- bare Mo(110), bis(tert-butylimido)bis(dimethylamido)molybdenum adsorbed on a full inhibitor layer of 3-hexyne (bound by hexyne → C6H9* + ½ H2; 3.3 per nm²), 1.54 nm² cell: r2SCAN+rVV10 smallest separation between an Mo atom of the molecule and an H atom of an inhibitor 3.20 angstrom, height of the precursor Mo atom above the topmost heavy atom of the undisturbed layer 4.0 angstrom, net molecular charge in the adsorbed state (Bader partitioning) 0.01 e
- amorphous Al2O3 with 7.2 OH per nm², bis(tert-butylimido)bis(dimethylamido)molybdenum adsorbed on a full inhibitor layer of butylphosphonic acid (bound by BuPO3H2 + OH* → PC4H10O3* + H2O; 5.4 per nm²), 1.11 nm² cell: r2SCAN+rVV10 (remark: crowded by its periodic images; one patch of a glass that a learned potential made; the reference layer relaxed to a lower form; the slab has a lower form) smallest separation between an Mo atom of the molecule and an H atom of an inhibitor 3.20 angstrom, height of the precursor Mo atom above the topmost heavy atom of the undisturbed layer 1.8 angstrom, net molecular charge in the adsorbed state (Bader partitioning) 0.02 e